* amorphous In-Zn oxide (In:Zn = 1:3), Zn atom (bonded to 4 O and 1 H; to 4 O without the defect; 1.79 Å from the defect) at an O vacancy with one H 2.4 Å away (charge -1; as H on metal; the missing O was bonded to 1 In and 3 Zn; the metals nearest to the vacant site are In at 1.7 Å, Zn at 1.8 Å, Zn at 2.0 Å, Zn at 2.3 Å and In at 3.3 Å): r2SCAN meta-GGA (remark: not checked against measurements; a learned potential made the glass; it may ionize in a larger cell; metals trap two of the electrons, and in HSE06 such forms are almost never as stable as charge +1; without the cell's charged background, about 0.2 eV higher per unit of positive charge; with the core hole its sign may differ) Zn 1s BE shift (initial state only) vs. mean Zn BE of the defect-free film 0.31 eV, defect-induced initial-state shift in the Zn 1s binding energy of the same atom -0.43 eV
* gaseous Ru(CO)2(CNMe), name: dicarbonyl(methyl isocyanide)ruthenium: G0W0@ωB97X-D3(BJ)//ωB97X-D3(BJ) (remark: not checked against measurements) BE of occupied level 7 (levels counted from the highest, degeneracies grouped) 14.3 eV, BE of occupied level 8 (levels counted from the highest, degeneracies grouped) 14.6 eV, BE of occupied level 9 (levels counted from the highest, degeneracies grouped) 15.1 eV, BE of occupied level 10 (levels counted from the highest, degeneracies grouped) 15.3 eV, BE of occupied level 11 (levels counted from the highest, degeneracies grouped) 17.0 eV, BE of occupied level 12 (levels counted from the highest, degeneracies grouped) 17.6 eV
* amorphous SiO₂ with 4.1 F/nm², ligand transfer F* + SOCl2 → Cl* + SOFCl, which hands Cl to a top Si atom (originally bonded to 3 O and 1 F), A = 1.45 nm² per surface cell: r2SCAN+rVV10 (remark: one patch of a glass that a learned potential made; the surface is metastable, as it has a lower form) Cl-Si separation at the saddle point (bond formed in the reaction) 2.10 Å, S-F separation at the saddle point (bond formed in the reaction) 2.00 Å, r(S-Cl) at the TS, bond broken 2.64 Å, r(F-Si) at the TS, bond broken 2.22 Å, ν_imag of the transition state (lower bound) 204 1/cm
* reaction 3 MoI4(g) + 2 SiH3N(CH3)2(g) → Mo3Si(s) + SiI4(g) + 2 CH3NCH2(g) + 8 HI(g): CCSD(T) with measured sublimation enthalpies and rev-vdW-DF2's formation energy of the solid enthalpy change of the reaction at 298 K -1.19 eV
* Si(111), with one OH on each top Si atom, band of the Si-O stretch of OH bonded to Si (5 modes per cell) at the reacting site before the step O-H* + MoO2Cl2 → O-MoO2Cl* + HCl, 1.2 nm² cell: DFT (PBEsol) (remark: an idealized termination) intensity-weighted centroid of the harmonic frequencies 813 1/cm
* Ga(CH₃)₃·HN(CH₃)₂ adduct preceding gas-phase protolysis to Ga(N(CH₃)₂)(CH₃)₂ and CH₄, in the singlet electronic state: ωB97X-D3(BJ) interatomic distance R(Ga-C) for the bond cleaved during the reaction 2.00 Å, bond order (Mayer) of the Ga–C bond broken on going from reactants to products 1.01, interatomic distance R(H-N) for the bond cleaved during the reaction 1.02 Å, bond order (Mayer) of the H–N bond broken on going from reactants to products 0.95, gallium–nitrogen distance for the bond that the reaction forms 2.16 Å, Mayer bond order of the Ga–N bond formed in the reaction 0.36
* MgSe₄Zn₃ in P4̄3m, cubic, substitutional As on the Se site (As_Se), ordered phase of the alloy: HSE06 hybrid DFT nearest-neighbor As-Se distance (charge state +2) 2.41 Å, As off-site displacement, q = +2 1.04 Å, nearest-neighbor As-Zn distance (charge state +1) 2.42 Å, As off-site displacement, q = +1 0.77 Å, nearest-neighbor As-Zn distance (charge state 0) 2.43 Å, As off-site displacement, q = 0 0.17 Å
* (0001) surface of β-Si₃N₄ bearing 6.0 NH₂ and 6.0 NH per square nanometer, band of the bend of NH bonded to two Si (mixed with the antisymmetric Si-N stretch of NH bonded to two Si; the lower in wavenumber of 2 such; one mode per cell) at the reacting site after the step Ru(dmbd)(CO)3 → Ru(dmbd)(CO)2* + CO (dmbd = 2,3-dimethylbutadiene), A_cell = 1.5 nm²: rev-vdW-DF2 (remark: such values missed their lab check in r2SCAN+rVV10; the product may have lower forms) harmonic frequency ω 1128 1/cm
* bare molybdenum (110) substrate, band of the symmetric stretch of H bonded to Mo and Si (mixed with the antisymmetric stretch of H bonded to Mo and Si; 2 modes per cell) at the reacting site after the step SiH2Cl2 → SiH2Cl* + Cl*, A_cell = 1.1 nm²: rev-vdW-DF2 (remark: not checked against measurements; the product may have lower forms) surface-normal component of the infrared intensity per cell 31 km/mol
* sphalerite-type GaN with Sr and Ge occupying 4.17% and 4.17% of the cation sublattice, respectively, zero stress, one Ga₄₄Sr₂Ge₂N₄₈ special quasirandom structure (SQS): r2SCAN meta-GGA (remark: not checked against measurements) unit-cell parameter a 4.539 Å
* added Re atom in a-Ta₃₉Al₁₄N₄₇, largest interstitial voids as initial sites, relaxed, arithmetic mean over sites: r2SCAN meta-GGA (remark: not checked against measurements; a learned potential made the glass) insertion energy relative to bulk Re 2.44 eV
* AlRu in Pm3̄m, cubic, substitutional Sb on the Ru site (Sb_Ru): r2SCAN meta-GGA partial charge on antimony from Bader analysis -0.72 e, local magnetic moment on Sb 0 Bohr magnetons, V_rel 9.0 Å3, shortest Sb-Al interatomic distance 2.80 Å, shortest Sb-Ru interatomic distance 2.88 Å
* Si–N bond cleavage in water of the SiON model cluster Si(OSiH₃)₃–NHSiH₃ by HF with added HCl, 3 additional explicit water molecules, 1 M preassociated etchant, associative pathway: ωB97M-V/SMD//B3LYP-D4 (remark: this method missed its lab check; the change with temperature is unreliable; ωB97M-V's Si-N barriers are far below those from measured etch rates) Gibbs free energy barrier at 80 °C (largest rise from the reactants or any preceding minimum) 45.0 kJ mol⁻¹, log10 of the Eyring rate constant per bond (s⁻¹) at 80 °C and 1 M preassociated etchant 6.2
* 4H-SiC in P63mc, B on C's site next to a vacancy of C, on the quasi-cubic site of C and the quasi-cubic site of C, net spin 1 μB at charge 0 and 0 μB at charge -1: HSE06 + one-dimensional multiphonon theory (remark: from an extrapolated curve; other routes probably dominate; such values missed their lab check badly, and real capture can be far faster) σp (direct multiphonon, 300 K, q = -1) 2e-19 cm², σp (direct multiphonon, 150 K, q = -1) 1.3e-19 cm², σp (direct multiphonon, 450 K, q = -1) 5.2e-19 cm², direct multiphonon hole capture coefficient at 300 K for the defect in charge state -1 1.8e-12 cm³/s, activation energy of the hole capture cross section near 300 K for charge state -1 0.04 eV
* (2×2)-O/Ru(0001) (0.25 ML, hcp hollow), O atom (bonded to C and Hf; one of 2 alike) of intact adsorbed Hf(OtBu)4, θ = 0.57 nm⁻²: RPBE ΔSCF on r2SCAN+rVV10 geometries (remark: not checked against measurements; a bond of the surface opens) core-level O 1s binding-energy shift (relative to O bonded to C and Hf in gaseous Hf(OtBu)4, after adding the adsorbate-free surface's work function) -0.59 eV
* zircon (O₄SiZr), substitutional F on the O site (F_O), charge 0, spin 1/2, about Cs symmetry, nucleus: O with 1 Si at 1.63 Å and 2 Zr at 2.20 to 2.26 Å, 2.26 Å from the atom with the most spin: DD-PBE0 on HSE06 geometries (remark: this charge is never the stable one) isotropic hyperfine parameter a for ¹⁷O 5.94 MHz, electron–nuclear dipolar coupling constant T for ¹⁷O (A∥ = A_iso + 2T) -0.66 MHz, Voronoi spin population of the atom 0.028 electrons
* a-SiCN:H with 21 at.% H (modeled as Si₄₆N₃₂C₂₆H₂₈), reaction Si-C + H2 → Si-H + H-C of one molecule with one Si-C bond, for one representative 1.9 Å Si–C bond, attacked Si coordinated by 3 N and 1 C, leaving C by 1 H and 3 Si, at 87°, 123° and 136° to the breaking bond: rev-vdW-DF2 on r2SCAN+rVV10 geometries (remark: not checked against measurements; the glass is a bond-switching model; this glass's gap and easiest reactions may be those of defects) energy of the unreacted molecule adjacent to the bond vs. the isolated molecule and guest-free glass 0.17 eV
* gaseous Nb(CF3)Cl4⁻, doublet, anion of: tetrachloro(trifluoromethyl)niobium: ωB97X-D3(BJ) zero-point energy EZP 0.480 eV
* Al₃GaP₄ in P4̄3m, cubic, substitutional Co on the Ga site (Co_Ga), ordered alloy, chemical potentials referenced to the elemental phases: HSE06 hybrid DFT (remark: a hybrid suits this metal reservoir poorly; not checked against measurements) formation energy with the Fermi level at midgap 0.84 eV, most stable charge state with the Fermi level at midgap -1 e, defect formation energy at the valence band maximum (q = +1) 1.62 eV, defect formation energy at the valence band maximum (q = 0) 1.67 eV, defect formation energy at the valence band maximum (q = -1) 1.99 eV
* MgZnO2 (Pmc21) with In on 3.12% of the Mg sites (6.6×10²⁰ cm⁻³), ordered alloy, periodic array of neutral dopants, at the undoped r2SCAN lattice, site symmetry m: r2SCAN meta-GGA (remark: not checked against measurements) ⟨dNN⟩ around In 2.075 Å, shortest In nearest-neighbor distance 2.066 Å, longest In nearest-neighbor bond length 2.090 Å, deviation of the indium position from the ideal site 0.02 Å, mean radius R1 of the replaced atom's first coordination shell in the dopant-free host 1.964 Å
* TiSi2 in Fddd, randomly placed Pt atoms on Ti sites, 2.9 per 100 lattice sites, or 9% of the Ti sites: DFT (PBEsol) typical Pt–Pt NN distance 4.46 Å, typical distance d(Pt–Ti) to the closest Ti atom 3.12 Å, typical distance d(Pt–Si) to the closest Si atom 2.52 Å, typical Ti–Ti NN distance 3.16 Å, typical distance d(Ti–Si) to the closest Si atom 2.53 Å, typical Si–Si NN distance 2.50 Å
* wurtzite BeO in P63mc, interstitial Fe: DD-RSH-CAM (remark: a lower state may be missing; not converged with the cell's size; less sure for a partly filled d or f shell; the host's gap may be too wide; the guest may have taken a host atom's site; this method missed its lab check) (2-/0) charge transition level above the VBM 9.77 eV, (2-/0) charge transition level below the CBM 1.89 eV
* C₂H₂(ads) → 2 CH(ads) on Ir(100): harmonic transition-state theory on rev-vdW-DF2 (remark: this method missed its lab check on barriers) log10 of the forward rate constant in s⁻¹ at 200 °C 0.3, log10 of the forward rate constant in s⁻¹ at 300 °C 2.6, log10 of the forward rate constant in s⁻¹ at 400 °C 4.2, log10(k_rev/s⁻¹) at 300 °C, per site at unit coverages -2.3, base-10 logarithm of the reactive sticking coefficient at 300 °C 0.0
* HfO₄Zr in Pc, monoclinic, defect pair of the Zr vacancy and substitutional W on the Hf site (V_Zr–W_Hf), polar orthorhombic phase, Hf and Zr in alternate (001) planes, charge -3, spin 1/2, about C1 symmetry, nucleus: Zr with 7 O at 2.03 to 2.26 Å, 3.75 Å from the atom with the most spin: PBEsol on HSE06 geometries (remark: not checked against measurements; the sign means little, as η is near 1) ⁹¹Zr nuclear quadrupole coupling constant (NQCC) 31.9 MHz